Ir diffusion along the Σ5 (310)[001] symmetric tilt grain boundary in fcc Rh; RPBE (remark: the same calculation in r2SCAN missed its lab check; may depend on the cell's width); migration activation energy Em of interstitial(cy) Ir parallel to [1-30] 0.49 eV